Crystal, Space group, Case, Method, Remark, Result
cubic cobalt disilicide, Fm-3m, "randomly distributed substitutional P on Si sites, 18% of Si sites, equivalent to 12.1 per 100 total lattice sites", DFT-PBEsol, -, typical distance from P to the nearest P 2.78 Å; typical distance from P to the nearest Co 2.23 Å; typical distance from P to the nearest Si 2.63 Å; typical distance from Co to the nearest Co 3.64 Å; typical distance from Co to the nearest Si 2.28 Å; typical distance from Si to the nearest Si 2.61 Å
baddeleyite-type hafnia, -, "Hf-site Rh, net spin moment: 1 μB for charge -4, 0 μB for charge -5", DFT-r2SCAN, one charge is never the lowest (negative U); the host also self-traps holes; such values missed their lab check, emission width at 0 K (hole capture at charge -5) 0.41 eV
gas-phase dissociation InMe2I → InMe2 + I, -, -, PBE0-D3(BJ)//ωB97X-D3(BJ), not checked against measurements, bond dissociation energy at 0 K 3.19 eV
W, Im-3m, "under a constant hydrostatic pressure of 4 GPa, in tension along [111], other stresses relaxed, stress and strain counted from the hydrostatic state", DFT-r2SCAN, -, true tensile stress (at 15% tensile strain) 35.4 GPa; true tensile stress (at 17.5% tensile strain) 38.9 GPa; true tensile stress (at 20% tensile strain) 41.7 GPa; true tensile stress (at 22.5% tensile strain) 43.9 GPa; true tensile stress (at 25% tensile strain) 45.1 GPa; true tensile stress (at 27.5% tensile strain) 44.3 GPa
"SiBr4 adsorbed on TiN(111), with a full layer of NH in the places of the next N", -, "coverage 1.08 per nm², intact", r2SCAN+rVV10, an idealized termination, shortest nonbonded distance from adsorbate Br to surface H 2.86 Å; largest change in Br-Si bond length on adsorption 0.020 Å
interface-adjacent O vacancy in the SiO2/4H-SiC(11-20) heterostructure, -, "4.0 Å from interface 2 in a-SiO2, coordinated by 2 Si", HISS, one site in one model; a metastable level in HSE06; not converged with the cell's size; the same calculation in HSE06 missed its lab check, transition level above valence band of 4H-SiC (+2/+1) 1.45 eV; transition level above valence band of 4H-SiC (+1/0) 0.74 eV
α-cristobalite SiO2(101) with 4.9 single silanols per nm², -, "reaction O-GaMe2* + NH2 → O-GaMe(CH2)* + NH3 (hydrogen abstraction by a radical; following O-H* + GaMe3 → O-GaMe2* + CH4; the grafted Ga is bonded to one O and one OH of the surface), 1.63 nm² cell", transition-state theory on HSE06-D3(BJ)//r2SCAN+rVV10, not checked against measurements; a lower path may exist; depends by tenths of an eV on whether the radical is hydrogen-bonded; depends on whether the radical takes a hydrogen bond, "log10 of the rate of crossing the barrier in s⁻¹ (from the gas at 1 Torr, per free site, 100 °C) 0.9; log10 of the rate of crossing the barrier in s⁻¹ (from the gas at 1 Torr, per free site, 200 °C) 1.3; log10 of the rate of crossing the barrier in s⁻¹ (from the gas at 1 Torr, per free site, 300 °C) 1.5; log10 of the rate of crossing the barrier in s⁻¹ (from the gas at 1 Torr, per free site, 400 °C) 1.8; log10 of the rate constant of crossing the barrier in s⁻¹ (from the adsorbed state, 100 °C) 4.4; log10 of the rate constant of crossing the barrier in s⁻¹ (from the adsorbed state, 200 °C) 6.1"
wurtzite AlN with Zn on 16.7% of the cation sites and Zr on 16.7% of the cation sites, -, "stress-free, one quasi-random Al32Zn8Zr8N48 cell, single domain", DFT-PBEsol, the same calculation in r2SCAN+rVV10 missed its lab check, "piezoelectric constant d33 15.1 pm/V; piezoelectric constant d31 -5.9 pm/V; piezoelectric constant d15 -4.0 pm/V; piezoelectric constant d33,f of a clamped film (along c) 9.18 pm/V"
ferroelectric lithium tantalate, R3c, Li-site Zr, DFT-HSE06, less sure for a partly filled d or f shell; the host's gap is unsure, transition level above valence band (+3/+1) 4.92 eV; transition level below conduction band (+3/+1) 0.56 eV
Ti at the Σ7 (21-30)[0001] symmetric tilt grain boundary in hcp Ru, -, "substituting for Ru, 3.28 solute atoms per nm²", DFT-r2SCAN, -, "shortest Ti-Ru distance 2.69 Å; Bader charge of the Ti solute 1.49 e; expansion normal to the boundary, relative to the clean one 0.06 Å"
"native oxide of molybdenum, modeled as amorphous MoO3 with 4.1 OH per nm²", -, "reaction [C2H3O2]* + HfCl4 → Cl* + [C2H3O2]HfCl3* at a full inhibitor layer of acetic acid (bound by AcOH + OH* → C2H3O2* + H2O; 4.1 per nm²), A = 1.46 nm², P = 10 Pa", transition-state theory on optB88-vdW//r2SCAN+rVV10, "not checked against measurements; a lower path may exist; a structure isn't fully relaxed; a surface atom is drawn up, over an unknown barrier; from a constrained structure, not a true saddle; in the adsorbed product the ligand only bridges to the surface; one patch of a glass that a learned potential made; other bonds change too; the product can fall back, so it assumes a further step that takes 1 s; the reference layer relaxed to a lower form; with estimated vibrations", "log10 of the net rate per site in s⁻¹, ignoring competing reactions (150 °C) -2.0; log10 of the net rate per site in s⁻¹, ignoring competing reactions (250 °C) -3.3; log10 of the net rate per site in s⁻¹, ignoring competing reactions (350 °C) -5.0"
β-silicon nitride, P63/m, "Si-site Zr, net spin moment: 1 μB for charge -1, 0 μB for charge -2", DFT-r2SCAN, "from an extrapolated curve; such barriers missed their lab check, and real ones can be far lower", classical capture barrier from the configuration-coordinate curves (hole capture at charge -2) 1.81 eV